First-principles data

crystal, symmetry, system, functional, result
Er2(SeO3)3, P-1, -, r2SCAN, bulk modulus 46 GPa
Ca3Ni2O7, #36, "double counting: following, kelvin: 600", r2SCAN+DMFT at 600 K, "magnetic ions' share of the states at the poorer edge of the gap by DMFT, taken as 0 if there is no gap or a wide band sets it 0.00 %"
LaScPt2Ge2, P-3m1, (0001) surface, r2SCAN, work function 1.68 eV
MgSi, #11, single aluminum impurity atom, r2SCAN, heat of solution of Al 0.32 eV; heat of solution of Al at saturation 0.32 eV; change of volume by one atom of Al 4.6 Å³
CaFe2O4-type BaLa2O4, -, -, r2SCAN, density 6.34 g/cm³; energy above competing phases -13 meV/atom; cohesive energy 6.47 eV/atom
LiAlTiO4, #95, -, r2SCAN, net magnetic moment 0.00 μB/atom
Y3InN2, #194, -, HSE06, density 6.01 g/cm³; energy above competing phases 42 meV/atom
pre-perovskite PbTiO3 (100), #87, -, r2SCAN, surface energy 0.53 J/m2